DFT results

- BaSrNBr (R3m), C substituting for N, 1 in 7: PBEsol ΔE_sub 3.8 eV
- Ga3AlAs2Sb2 (P3m1), (11-20) surface, 10.5 Å film: PBE electron affinity 4.0 eV